{"compound": "Fe2Co4AlGe", "space_group": "P4/mmm", "system": "transition: Curie", "method": "r²SCAN linear response", "linear-response mean-field estimate of the Curie point [K]": 2082, "Weiss temperature from linear-response exchange parameters [K]": 1725, "energy width of the spin-wave dispersion from a linear-response (LR) calculation [meV]": 1049, "spin stiffness D from linear-response theory [meV Å²]": 684}
{"compound": "Mn3B4", "space_group": "Immm", "system": "transition: Curie", "method": "r²SCAN linear response", "linear-response mean-field estimate of the Curie point [K]": 1263, "Weiss temperature from linear-response exchange parameters [K]": 1253, "energy width of the spin-wave dispersion from a linear-response (LR) calculation [meV]": 542, "spin stiffness D from linear-response theory [meV Å²]": 248, "measured": "Curie-Weiss temperature -543 K (orthorhombic)"}
{"compound": "Fe4Rh3Pd", "space_group": "Im-3m", "system": "transition: Curie", "method": "r²SCAN linear response", "linear-response mean-field estimate of the Curie point [K]": 860, "Weiss temperature from linear-response exchange parameters [K]": 860}